compound & symmetry & theory & result \\
\hline
A15 V3Ge & Pm-3n & r2SCAN & V magnetic moment 0.12 μB \\
beta′-Gd2Mo3O12 & - & r2SCAN & max. atomic-sphere spin moment ms 6.86 μB; mean spin splitting ⟨ΔEs⟩ of the filled bands (topmost 1 eV) 0.003 eV; average spin splitting in the lowest 1 eV of unoccupied states 0.003 eV; energy difference E_non-AM − EAM between the most stable non-altermagnetic and altermagnetic orders 0.0 meV per magnetic atom \\
F4PmRb & Pnma, #62 & r2SCAN & formation energy per atom -3.99 eV per atom \\
Cs3F6Nb & P-1, #2 & r2SCAN & saturation magnetisation μ_0M_s 0.10 T \\
Al4Au7Y3 & C2/m, #12 & r2SCAN & average net Bader charge per Y atom 1.78 e; average net Bader charge per Au atom -1.66 e; average net Bader charge per Al atom 1.57 e \\
Br2GeLa2 & P-3m1, #164 & r2SCAN+rVV10 & in-plane (ab) electron effective mass 0.32 m0; conduction-band effective mass along c 0.95 m0 \\
TiBrCl & Pmn21 & r2SCAN+U+rVV10 & formation energy per atom -1.67 eV per atom \\
Al2Pd8Ta & C2/m, #12 & r2SCAN & ρλ product along the least favorable axis 23.3 ×10⁻¹⁶ Ω m² \\